Calculated properties

| compound | symmetry | system | theory | result |
|---|---|---|---|---|
| Ru (elemental ruthenium) | P63/mmc, hexagonal | (10-10) biaxial tension, equal in-plane strains, zero out-of-plane normal stress | DFT-r2SCAN | distance between the Ru-Ru neighbours that the load stretches most (at 0% biaxial strain) 2.704 Å; distance between the Ru-Ru neighbours that the load stretches most (at 0.8% biaxial strain) 2.726 Å; distance between the Ru-Ru neighbours that the load stretches most (at 2% biaxial strain) 2.758 Å; distance between the Ru-Ru neighbours that the load stretches most (at 4% biaxial strain) 2.812 Å |
| RuAl (ruthenium monoaluminide) | Pm-3m, cubic | uniaxial tension along [100] superimposed on a constant hydrostatic tensile stress of 2 GPa, other stress components relaxed, stress and strain relative to the hydrostatic state | DFT-r2SCAN | distance between the Ru-Ru neighbours that the load stretches most (at 20% tensile strain) 3.588 Å |